compound  space group  method  ΔE_f [eV atom⁻¹]
monoclinic Ce₂NiGe  P2₁/m, monoclinic  PBEsol  -0.49
monoclinic Zr₂V₂B₃  C2/m, monoclinic  PBEsol  -0.32